{"compound": "NiMgP", "space_group": "P63/mmc, no. 194", "system": "B replacing P, 1/8 substitution", "method": "mBEEF", "remark": "doubtful", "ΔE_sub [eV]": 1.93}
{"compound": "Cu2MoTi5", "space_group": "I4/mmm, no. 139", "system": "neutral missing Ti atom (next to 4 Cu, 2 Mo and 8 Ti), pure-element reservoirs, 32-atom supercell", "method": "HSE06", "remark": "doubtful: it includes the strain energy of another functional's geometry", "E_f [eV]": 1.61}
{"compound": "Hf4NiGe", "space_group": "I422", "method": "MACE-MPA-0 (machine-learned potential)", "formation energy referenced to the I4/mcm phases of Hf2Ge and Hf2Ni [meV atom⁻¹]": 28.12}
{"compound": "Cr4N", "space_group": "Fdd2, no. 43", "system": "(010) surface plane, d_slab = 4.6 Å", "method": "PBEsol", "remark": "doubtful: differences from other cells or methods may come from unequal k-meshes, smearings or other settings", "maximum site-projected spin moment [μB]": 1.312}